First-principles data

compound & symmetry & method & atomic volume [A^3/atom] \\
\hline
Hf2SnSb3 & P-4m2, #115 & N12 & 22.5 \\